Within r²SCAN ΔSCF on r²SCAN+rVV10 geometries, an O atom (bonded to Ru, and to Al of the surface) of intact adsorbed RuO4 on amorphous Al2O3 with 7.2 F per nm² (coverage 0.90 per nm²) (remark: its lab check passed, but had no case like this; one small patch, and a learned potential made the glass; the surface is metastable, as it has a lower form) is found to have an initial-state contribution to the O 1s core-level shift relative to the substrate peak of 2.68 eV.